Calculated properties

MACE-MPA-0 (machine-learned potential) gives LaAgSb (P6_3/mmc) an enthalpy of formation of -0.7 eV atom⁻¹.
PET-MAD-S 1.6 (machine-learned potential) predicts that In3B2NP4 (R3m) has an enthalpy of formation of 0.0 eV atom⁻¹.
MACE-MPA-0 (machine-learned potential) gives Ca4Ta2O9 (P6_3/m) an enthalpy of formation of -3.2 eV atom⁻¹.
MACE-MPA-0 (machine-learned potential) predicts that YPd6Sb (P4/mmm) has an enthalpy of formation of -0.6 eV atom⁻¹.
rVV10 gives In6Te3Se2S (P1) an enthalpy of formation of -0.4 eV atom⁻¹.
DFT-HSE06 predicts that WMoRuPt (Ama2) has an enthalpy of formation of 0.0 eV atom⁻¹.
DFT-HSE06 predicts that InAl3BP5 (R3m) (remark: doubtful: it includes the strain energy of another functional's geometry) has an enthalpy of formation of -0.4 eV atom⁻¹.
DFT-PBEsol gives TiMoCSi (Pmm2) an enthalpy of formation of -0.2 eV atom⁻¹.
TPSS gives Y2Pt3PdSi2 (P3m1) (remark: doubtful: it includes the strain energy of another functional's geometry) an enthalpy of formation of -1.0 eV atom⁻¹.
DFT-PBEsol predicts that Pt3In2Cu (P-3m1) has an enthalpy of formation of -0.1 eV atom⁻¹.
RPA@r2SCAN gives Cu3Al (Pmm2) an enthalpy of formation of -0.1 eV atom⁻¹. In the lab, Cu3Al (phase not stated) shows a formation enthalpy of -16.8 kcal/mol (298 K).
r2SCAN+D3(BJ) gives AuBS2 (I-42d) an enthalpy of formation of -0.2 eV atom⁻¹.
DFT-r2SCAN gives BaYAu2 (P4/mmm) an enthalpy of formation of -0.8 eV atom⁻¹.
PET-OMAD-S (machine-learned potential) predicts that Ta4AlGe (I422) has an enthalpy of formation of -0.3 eV atom⁻¹.
DFT-HSE06 predicts that Mg4CdS5 (I-4m2) (remark: doubtful: it includes the strain energy of another functional's geometry) has an enthalpy of formation of -1.4 eV atom⁻¹.
PET-OMAD-S (machine-learned potential) gives SrBaAgBi (F-43m) an enthalpy of formation of -0.6 eV atom⁻¹.
DFT-PBEsol predicts that TaW3 (P2/m) has an enthalpy of formation of -0.1 eV atom⁻¹.
PET-OMAD-S (machine-learned potential) predicts that IrAgCu3 (Cm) has an enthalpy of formation of 0.1 eV atom⁻¹.
DFT-r2SCAN gives BaCaAs12 (Pm) (remark: doubtful) an enthalpy of formation of -0.2 eV atom⁻¹.
DFT-HSE06 gives Cs4Zn4As3P (Imm2) an enthalpy of formation of -0.5 eV atom⁻¹.
DFT-r2SCAN predicts that CaRh2Ge2 (I4/mmm) has an enthalpy of formation of -0.9 eV atom⁻¹.
vdW-DF2 predicts that TiCo2ZnGe2 (P-3m1) has an enthalpy of formation of -0.1 eV atom⁻¹.
DFT-r2SCAN gives Ba2LuSbO6 (Fm-3m) an enthalpy of formation of -3.0 eV atom⁻¹.
LAK predicts that Zr3S4Se2 (P3m1) (remark: doubtful: it includes the strain energy of another functional's geometry) has an enthalpy of formation of -1.7 eV atom⁻¹.